DFT results

Task: estimate the HSE06 (partly with r²SCAN force constants) + T-matrix and Boltzmann transport result for Ca at the Zn position (CaZn) in IGZO (ZnInGaO4) (space group #160) (ordered model, q = 0, orientational average) (remark: the same calculation in r2SCAN missed its lab check; the real, disordered material conducts heat much less well).
Answer: lattice thermal conductivity at 300 K (1e17 defects/cm³) 25.4 W/(m K), lattice thermal conductivity at 300 K (1e18 defects/cm³) 25.4 W/(m K), lattice thermal conductivity at 300 K (1e19 defects/cm³) 25.1 W/(m K), lattice thermal conductivity at 300 K (1e20 defects/cm³) 23.1 W/(m K) and lattice thermal conductivity at 300 K (1e21 defects/cm³) 15.5 W/(m K)

Q: What does PBEsol (partly with r²SCAN force constants) + T-matrix and Boltzmann transport give for Sr at the Si position (SrSi) in 3C-carborundum (defect charge +2, spin moment 2 μ_B, phonon-electron scattering not included) (remark: the same calculation in r2SCAN missed its lab check on dopants that give free carriers; the defect's scattering is probably a little low; leaves out scattering by the defect's spin or reorientation; may not be converged in the phonon mesh; from a small supercell, whose images affect the defect strongly)?
A: The lattice thermal conductivity at 300 K (1e17 defects/cm³) is 473 W/(m K), the lattice thermal conductivity at 300 K (1e18 defects/cm³) is 438 W/(m K), the lattice thermal conductivity at 300 K (1e19 defects/cm³) is 317 W/(m K) and the lattice thermal conductivity at 300 K (1e20 defects/cm³) is 122 W/(m K).

Q: What does r²SCAN + T-matrix and Boltzmann transport give for Si in an interstitial position (Si_i) in α-gallium mononitride (defect charge +4, conc. 1E20 cm-3, w/o free-carrier scattering, directional avg.) (remark: this method missed its lab check on dopants that give free carriers; the defect's scattering is probably a little low)?
A: The lattice thermal conductivity at 300 K (free paths limited by boundaries to 20 nm) is 12.1 W/(m K), the lattice thermal conductivity at 300 K (free paths limited by boundaries to 100 nm) is 21.5 W/(m K) and the lattice thermal conductivity at 300 K (free paths limited by boundaries to 1000 nm) is 38.0 W/(m K).

Task: estimate the PBEsol (partly with r²SCAN force constants) + T-matrix and Boltzmann transport result for S at the P position (SP) in zinc-blende indium monophosphide (space group #216) (defects of charge +1 at 1 × 10²⁰ cm⁻³, no scattering by free electrons or holes) (remark: the same calculation in r2SCAN missed its lab check on dopants that give free carriers; the defect's scattering is probably a little low).
Answer: lattice thermal conductivity at 300 K (with only the defect's force-constant change) 38.1 W/(m K)

Task: estimate the PBEsol (partly with r²SCAN force constants) + T-matrix and Boltzmann transport result for interstitial H in beta-Si3N4 (space group P63/m) (charge +1, no free-carrier scattering, 1e20 defects/cm³, averaged over directions) (remark: the same calculation in r2SCAN missed its lab check on dopants that give free carriers; the defect's scattering is probably a little low; this method makes the pure crystal's conductivity far too high).
Answer: lattice thermal conductivity at 300 K (free paths limited by boundaries to 20 nm) 21.4 W/(m K), lattice thermal conductivity at 300 K (free paths limited by boundaries to 100 nm) 50.9 W/(m K) and lattice thermal conductivity at 300 K (free paths limited by boundaries to 1000 nm) 101 W/(m K)

Task: estimate the r²SCAN + T-matrix and Boltzmann transport result for Fe in an interstitial position (Fe_i) in zinc-blende gallium monoarsenide (charge state 0, 2 unpaired spins, defect concentration 1e20 cm⁻³) (remark: this method missed its lab check; leaves out scattering by the defect's spin or reorientation).
Answer: lattice thermal conductivity at 300 K (free paths limited by boundaries to 20 nm) 5.75 W/(m K), lattice thermal conductivity at 300 K (free paths limited by boundaries to 100 nm) 11.3 W/(m K) and lattice thermal conductivity at 300 K (free paths limited by boundaries to 1000 nm) 19.5 W/(m K)

Task: estimate the PBEsol (partly with r²SCAN force constants) + T-matrix and Boltzmann transport result for Sb at the Mg position (SbMg) in rock-salt magnesium monoxide (defects of charge +3 at 1 × 10²⁰ cm⁻³, no scattering by free electrons or holes) (remark: the same calculation in r2SCAN missed its lab check on dopants that give free carriers; the defect's scattering is probably a little low).
Answer: lattice thermal conductivity at 300 K (free paths limited by boundaries to 20 nm) 15.1 W/(m K), lattice thermal conductivity at 300 K (free paths limited by boundaries to 100 nm) 22.2 W/(m K) and lattice thermal conductivity at 300 K (free paths limited by boundaries to 1000 nm) 28.7 W/(m K)

Task: estimate the r²SCAN + T-matrix and Boltzmann transport result for Mn in an interstitial position (Mn_i) in wurtzite aluminium nitride (defects of charge +1 at 1 × 10²⁰ cm⁻³, no scattering by free electrons or holes) (remark: this method missed its lab check on dopants that give free carriers; the defect's scattering is probably a little low).
Answer: lattice thermal conductivity at 300 K (perpendicular to c) 187 W/(m K) and lattice thermal conductivity at 300 K (along c) 175 W/(m K)

Q: What does r²SCAN + T-matrix and Boltzmann transport give for a substitutional Re impurity (ReC) in carbon (C) (space group #227) (-1 charge state, excluding phonon scattering by free carriers) (remark: this method missed its lab check on dopants that give free carriers; rough, as it's largely extrapolated to long waves)?
A: The lattice thermal conductivity at 300 K (1e21 defects/cm³) is 85.4 W/(m K).

Q: What does PBEsol (partly with r²SCAN force constants) + T-matrix and Boltzmann transport give for Zn on Ga's site in alpha-Ga2O3 (space group R-3c) (charge -1, no free-carrier scattering, 1e20 defects/cm³, averaged over directions) (remark: the same calculation in r2SCAN missed its lab check on dopants that give free carriers; the defect's scattering is probably a little low)?
A: The lattice thermal conductivity at 300 K (free paths limited by boundaries to 20 nm) is 5.58 W/(m K), the lattice thermal conductivity at 300 K (free paths limited by boundaries to 100 nm) is 8.59 W/(m K) and the lattice thermal conductivity at 300 K (free paths limited by boundaries to 1000 nm) is 12.6 W/(m K).

Q: What does HSE06 (partly with r²SCAN force constants) + T-matrix and Boltzmann transport give for Sn on Sb's site in AlSb (space group F-43m) (charge -1, no free-carrier scattering, 1e20 defects/cm³) (remark: the same calculation in r2SCAN missed its lab check on dopants that give free carriers; the defect's scattering is probably a little low; the change in the bonds probably reaches beyond the atoms calculated)?
A: The lattice thermal conductivity at 300 K (free paths limited by boundaries to 20 nm) is 5.85 W/(m K), the lattice thermal conductivity at 300 K (free paths limited by boundaries to 100 nm) is 15.6 W/(m K) and the lattice thermal conductivity at 300 K (free paths limited by boundaries to 1000 nm) is 36.7 W/(m K).

Task: estimate the PBEsol (partly with r²SCAN force constants) + T-matrix and Boltzmann transport result for Mg on B's site in zinc-blende BP (space group F-43m) (charge -1, no free-carrier scattering, 1e20 defects/cm³) (remark: the same calculation in r2SCAN missed its lab check on dopants that give free carriers).
Answer: lattice thermal conductivity at 300 K (with only the defect's mass change) 403 W/(m K) and lattice thermal conductivity at 300 K (with only the defect's force-constant change) 172 W/(m K)

Task: estimate the r²SCAN + T-matrix and Boltzmann transport result for Ni at the Al position (NiAl) in alpha-aluminum(III) oxide (charge state +1, free-carrier scattering neglected, directionally averaged) (remark: this method missed its lab check on dopants that give free carriers; the defect's scattering is probably a little low).
Answer: lattice thermal conductivity at 300 K (1e17 defects/cm³) 39.5 W/(m K), lattice thermal conductivity at 300 K (1e18 defects/cm³) 39.5 W/(m K), lattice thermal conductivity at 300 K (1e19 defects/cm³) 39.1 W/(m K), lattice thermal conductivity at 300 K (1e20 defects/cm³) 36.0 W/(m K) and lattice thermal conductivity at 300 K (1e21 defects/cm³) 24.3 W/(m K)

Q: What does r²SCAN + T-matrix and Boltzmann transport give for Sb at the B position (SbB) in zinc-blende boron nitride (defects of charge +2 at 1 × 10²⁰ cm⁻³, no scattering by free electrons or holes) (remark: this method missed its lab check on dopants that give free carriers; the defect's scattering is probably a little low)?
A: The lattice thermal conductivity at 300 K (with only the defect's force-constant change) is 442 W/(m K).

Task: estimate the r²SCAN + T-matrix and Boltzmann transport result for S at the Ge position (SGe) in zinc-blende Ge0.5Si0.5 (space group #216) (ordered configuration, +1 charge state, spin moment 1 μ_B, carrier scattering excluded, defect density 1e20 cm⁻³) (remark: this method missed its lab check on dopants that give free carriers; leaves out scattering by the defect's spin or reorientation; rough, as its electronic state depends on the k-points; the real, disordered material conducts heat much less well; its structure depends on the supercell's size).
Answer: lattice thermal conductivity at 300 K (with only the defect's mass change) 96.1 W/(m K) and lattice thermal conductivity at 300 K (with only the defect's force-constant change) 45.7 W/(m K)

Q: What does r²SCAN + T-matrix and Boltzmann transport give for B at the Hf position (BHf) in monoclinic hafnium(IV) oxide (space group #14) (charge state -1, off-site B (interstitial–vacancy-like), free-carrier scattering neglected, defect concentration 1×10²⁰ cm⁻³, directionally averaged) (remark: this method missed its lab check on dopants that give free carriers; the defect's scattering is probably a little low; the host's anharmonic force constants fit less well than usual)?
A: The lattice thermal conductivity at 300 K (with only the defect's force-constant change) is 9.32 W/(m K).

Task: estimate the HSE06 (partly with r²SCAN force constants) + T-matrix and Boltzmann transport result for In at the Al position (InAl) in zinc-blende aluminum monophosphide (space group #216) (neutral charge state, defect density 1×10²⁰ cm⁻³) (remark: the same calculation in r2SCAN missed its lab check).
Answer: lattice thermal conductivity at 300 K (with only the defect's mass change) 47.4 W/(m K) and lattice thermal conductivity at 300 K (with only the defect's force-constant change) 92.0 W/(m K)

Q: What does r²SCAN + T-matrix and Boltzmann transport give for Bi on Si's site in diamond cubic Si (space group Fd-3m) (charge +1, no free-carrier scattering, 1e20 defects/cm³) (remark: this method missed its lab check on dopants that give free carriers)?
A: The lattice thermal conductivity at 300 K (with only the defect's mass change) is 57.3 W/(m K) and the lattice thermal conductivity at 300 K (with only the defect's force-constant change) is 135 W/(m K).

Q: What does HSE06 (partly with r²SCAN force constants) + T-matrix and Boltzmann transport give for N at the O position (NO) in wurtzite beryllium monoxide (space group #186) (defect charge -1, conc. 1E20 cm-3, w/o free-carrier scattering, directional avg.) (remark: the same calculation in r2SCAN missed its lab check on dopants that give free carriers; the defect's scattering is probably a little low; the change in the bonds probably reaches beyond the atoms calculated)?
A: The lattice thermal conductivity at 300 K (with only the defect's force-constant change) is 322 W/(m K).

Q: What does r²SCAN + T-matrix and Boltzmann transport give for a substitutional Li impurity (LiGe) in α-germanium (defect charge -1, spin moment 2 μ_B, phonon-electron scattering not included) (remark: this method missed its lab check on dopants that give free carriers; leaves out scattering by the defect's spin or reorientation; rough, as it's largely extrapolated to long waves; rough, as its electronic state depends on the k-points; rough, as an atom is too loosely held to be harmonic)?
A: The lattice thermal conductivity at 300 K (1e21 defects/cm³) is 7.92 W/(m K).

Q: What does PBEsol (partly with r²SCAN force constants) + T-matrix and Boltzmann transport give for C at the Zr position (CZr) in monoclinic zirconium(IV) oxide (neutral, off-site C, vacancy–interstitial-like, defect concentration 1×10²⁰ cm⁻³, directionally averaged) (remark: the same calculation in r2SCAN missed its lab check; the host's anharmonic force constants fit less well than usual)?
A: The lattice thermal conductivity at 300 K (free paths limited by boundaries to 20 nm) is 4.18 W/(m K), the lattice thermal conductivity at 300 K (free paths limited by boundaries to 100 nm) is 5.76 W/(m K) and the lattice thermal conductivity at 300 K (free paths limited by boundaries to 1000 nm) is 7.43 W/(m K).

Q: What does PBEsol (partly with r²SCAN force constants) + T-matrix and Boltzmann transport give for B at the As position (BAs) in ZB indium monoarsenide (defects of charge -2 at 1 × 10²⁰ cm⁻³, no scattering by free electrons or holes) (remark: the same calculation in r2SCAN missed its lab check on dopants that give free carriers; the defect's scattering is probably a little low; the host's gap nearly or wholly closes in this functional)?
A: The lattice thermal conductivity at 300 K (with only the defect's force-constant change) is 16.1 W/(m K).